With r2SCAN+rVV10, we obtain for SiHMe3 adsorbed on hydroxylated α-Al2O3(0001), with 15.3 bridging OH per nm² (coverage 0.73 per nm², intact) an E_def,surf of 0.01 eV, a deformation energy of the adsorbate of 0.01 eV, an adsorbate-surface interaction energy relative to the deformed fragments of -0.45 eV and a ΔEc,nl on adsorption (nonlocal dispersion term) of -0.26 eV. With r2SCAN+rVV10, we obtain for RuO4 on the hydroxylated (0001) surface of hexagonal La2O3 carrying 10.0 OH groups per nm² (coverage 0.83 per nm², intact) (remark: one of several forms of this termination; the surface is metastable, as it has a lower form) an E_def,surf of 1.75 eV, a deformation energy of the adsorbate of 0.32 eV, an adsorbate-surface interaction energy relative to the deformed fragments of -3.39 eV, a ΔEc,nl on adsorption (nonlocal dispersion term) of -0.38 eV, a ZPE change on adsorption of -0.01 eV and an ω_max of the adsorbate (harmonic) of 945 1/cm.